According to r²SCAN, Ba2CrO4 (I4/mmm) (on the lattice of Ba2MoO4) has an electronic DOS in a window of about ±0.2 eV centered on the Fermi energy of 0.532 states/eV per atom, a spin polarisation near the Fermi level of 100 % and a maximum local spin moment of 1.863 Bohr magnetons.